As measured, TiS2 (P-3m1) has a Debye temperature of 234 K (calorimetric, from T^3 term, counting one atom per mole, low-temperature heat capacity). At the r²SCAN+D3(BJ) level, titanium(IV) sulfide (space group No. 205) shows a S-wave velocity of the polycrystalline material of 3.621 km s⁻¹ and a Debye temperature from elastic constants of 463.4 K.

At the vdW-DF3-opt1 level, Ti6ZnSn (space group P4/mmm) (-1% uniaxial strain along [001]) shows an electronic density of states near the Fermi level (within about 0.4 eV) of 1.344 states/eV per atom.

According to DFT-r2SCAN, Pd3Cu2In2 (space group R-3m) has an average volume per atom of 15.8 A^3/atom.

According to DFT-PBEsol, YZn<sub>2</sub>SrTe<sub>4</sub> (space group No. 10) has a heat of formation of -0.78 eV per atom.

According to EAM (force field), Pd<sub>5</sub>Ti<sub>3</sub> (space group No. 123) (remark: doubtful: it relaxed to a cell whose proportions differ from the given one's by over 8%) has a G<sub>H</sub> of 28.53 GPa, a modulus of elasticity (Hill average) of 80.54 GPa, a C<sub>11</sub> of 155.2 GPa, a C<sub>12</sub> of 151.3 GPa, a C<sub>13</sub> of 148.5 GPa and a C<sub>33</sub> of 156.1 GPa.

According to HSE06+D3(BJ), TaSnTiS<sub>6</sub> (space group No. 156) has an average volume per atom of 19.2 A^3/atom.

According to optB86b-vdW, V<sub>4</sub>WTi<sub>5</sub> (space group No. 123) (at 4 GPa) has an electronic density of states near the Fermi level (within about 0.2 eV) of 2.046 states/eV per atom.

According to EAM (force field), NiPd<sub>2</sub>CuFe<sub>4</sub> (space group No. 123) has a bulk modulus K of 142 GPa.

According to vdW-DF2, β-Al2TiO5 (space group Cmcm) has a hole effective mass (harmonic mean over directions) of 1.087 m₀.

At the SevenNet-l3i5+D3(BJ) (machine-learned potential) level, chalcopyrite magnesium germanium diarsenide (-1.2% biaxial strain in the (100) plane) shows an average volume per atom of 24.4 A^3/atom.

At the DFT-PBEsol level, Co<sub>3</sub>NiGe<sub>3</sub>Si (space group No. 146) shows an average volume per atom of 11.7 A^3/atom.

At the DFT-PBEsol level, AgCuSe<sub>3</sub> (space group No. 5) shows an average volume per atom of 20.8 A^3/atom.

At the MACE-MPA-0 (machine-learned potential) level, ZnCa<sub>3</sub>O (space group No. 221) (+1% biaxial strain in the (110) plane) shows a ΔE vs. the undeformed cell of 1.409 meV per atom and a direction-averaged in-plane stress σ<sub>ip</sub> (positive for tension) of 0.981 GPa.

According to vdW-DF-cx, Cd<sub>2</sub>AgMgTe<sub>4</sub> (space group No. 40) has a theoretical E<sub>g</sub> of 0.00 eV.

At the evGW0@PBEsol level, Sr<sub>2</sub>GeS<sub>3</sub> (space group No. 15) shows a theoretical E<sub>g</sub> of 3.23 eV.

At the DFT-PBEsol level, Ag<sub>3</sub>AsSe<sub>4</sub> (space group No. 215) shows a polycrystalline longitudinal sound velocity of 3.505 km s⁻¹, a S-wave velocity of the polycrystalline material of 1.338 km s⁻¹ and a Debye temperature from elastic constants of 153.9 K.

According to DFT-r2SCAN, PbTiGeO5 (space group C2/c) has a hole effective mass (harmonic mean over directions) of 0.840 m₀.

At the DFT-r2SCAN level, GaAg<sub>2</sub>ZnLa<sub>4</sub> (space group No. 166) (R-3m order with 100% unlike pairs) shows an average volume per atom of 27.4 A^3/atom.

At the DFT-HSE06 level, ordered Ba<sub>0.5</sub>Sr<sub>0.5</sub>TiSn<sub>2</sub>O<sub>6</sub> (space group No. 107) (-1% biaxial strain in the (001) plane) shows a theoretical E<sub>g</sub> of 2.33 eV.

According to DFT (LDA), germanium(IV) sulfide (space group No. 122) (+2% biaxial strain in the (100) plane) (remark: doubtful) has a hole effective mass (harmonic mean over directions) of 1.164 m₀.

According to DFT-PBEsol, PbFCl-type lanthanum fluoride sulfide (-0.5% biaxial strain in the (001) plane) has a lattice strain perpendicular to the (001) planes of 0.524 %.

According to PBEsol+DMFT, MoZrN<sub>2</sub> (space group No. 123) has a long-time d-shell moment in the paramagnet (maximum over sites) of 0.361 Bohr magnetons, a highest instantaneous on-site magnetic moment of the d electrons of 1.701 Bohr magnetons and a quasiparticle mass enhancement of 1.290.

According to PET-OMAD-S (machine-learned potential), Pd4Al3Ga3 (space group Pc) has a lowest zone-center optical phonon frequency (negative if imaginary) of 64.51 cm-1.

At the DFT-r2SCAN level, AlMn<sub>3</sub>Ta<sub>2</sub> (space group No. 65) (remark: doubtful: the run may have ended in a false, metastable or unconverged electronic or spin state) shows a heat of formation of -0.11 eV per atom.